Formula & Space group & System & Functional & Remark & Result \\
\hline
Ca5Pd4Ag & P4/mmm & (101) surface, 6.9 Å film & DFT (PBEsol) & - & workfunction 3.25 eV \\
LaMn3Ge2 & P63/mmc & - & DFT (LDA) & - & N(E) within ~0.4 eV of EF 1.037 states/eV per atom; spin polarization around the Fermi energy -41.08 %; largest on-site spin moment 3.275 Bohr magnetons \\
(11-20)-oriented LiAgC2 surface & P-6m2, #187 & d_slab = 7.5 Å & DFT (r2SCAN) & - & electron affinity 5.51 eV \\
Pt5PdGe2Si & Cm, #8 & neutral missing platinum atom (site 2 of 3), supercell size: 27 atoms & optB86b-vdW & - & N(E) within ~0.4 eV of EF 0.250 states/eV per atom \\
AgAlO2 & P63/mmc, #194 & chromium substitutional on silver, 1/8 substitution & r²SCAN+rVV10 & - & ΔE_sub -0.52 eV \\
Nb2FeNiSn2 & I-42d & - & hybrid DFT (HSE06) & - & compression modulus 171 GPa \\
YRhBi2 & P4/nmm, #129 & - & DFT (r2SCAN) & - & average volume per atom 24.7 A^3/atom \\
CsRb3Br4F4 & Amm2 & - & DFT (PBEsol) & doubtful & hole eff. mass (directional harmonic avg.) 2.416 m0 \\